Computed values

1. CuNa4KO2Se (P4/mmm), point defect Sb_Se, sublattice concentration 1/4: r2SCAN meta-GGA substitutional energy 3.1 eV
2. V2Ta2SrO11 (Cm), point defect Nb_V (site 2 of 2), sublattice concentration 1/4: BLYP (remark: doubtful: it includes the strain energy of another functional's geometry) substitutional energy -0.4 eV
3. Ga5In2P2As5 (P1), point defect Cd_In (next to 4 As), sublattice concentration 1/4: HSE06 hybrid DFT (remark: doubtful: it includes the strain energy of another functional's geometry) substitutional energy 1.1 eV
4. ordered Ga0.8Al0.2N (Imm2), point defect As_N (next to 4 Ga), sublattice concentration 1/25: WC (remark: doubtful: it includes the strain energy of another functional's geometry) substitutional energy 2.8 eV
5. Hf2ZrSn2Se10 (P-1), Br substituting for Se (next to 1 Hf and 2 Sn), 1 in 20: rev-vdW-DF2 (remark: doubtful: it includes the strain energy of another functional's geometry) substitutional energy -1.2 eV
6. Zn2Ti3O (P4132), point defect Cu_Zn, sublattice concentration 1/8: DFT (PBEsol) substitutional energy 0.3 eV
7. AlB2-type ZrB2 (P6/mmm), Ce substituting for Zr, 1 in 8: MACE-MPA-0 (machine-learned potential) substitutional energy 2.7 eV
8. Ir4La2AsP3 (P-4m2), point defect Si_As, sublattice concentration 1/4: r²SCAN+SOC (remark: doubtful: it includes the strain energy of another functional's geometry) substitutional energy -0.6 eV
9. Mo2WSe2Te4 (P-6m2), point defect Sb_W, sublattice concentration 1/4: optPBE-vdW substitutional energy 2.7 eV
10. TiPtS2Se2 (Pm), I substituting for Se (next to 1 Pt and 2 Ti), 1 in 8: rVV10 substitutional energy -0.1 eV
11. InAsO4 (Cmcm), point defect Pb_In, sublattice concentration 1/8: HSE06 hybrid DFT substitutional energy 2.7 eV
12. Cu2CaO3 (Pmmn), point defect Mg_Cu, sublattice concentration 1/16: r2SCAN meta-GGA substitutional energy -3.6 eV
13. BaRh2GaAs (I4mm), Bi substituting for As, 1 in 5: r²SCAN+SOC substitutional energy 1.5 eV
14. CoTaGe (F-43m), point defect Ni_Co, sublattice concentration 1/8: r²SCAN+rVV10 substitutional energy 0.8 eV
15. RbCsTeSe (P3m1), point defect Sb_Te, sublattice concentration 1/9: HSE06 hybrid DFT substitutional energy 1.5 eV
16. A15 IrNb3, point defect Mn_Nb, sublattice concentration 1/24: BEEF-vdW (remark: doubtful: it includes the strain energy of another functional's geometry) substitutional energy 0.6 eV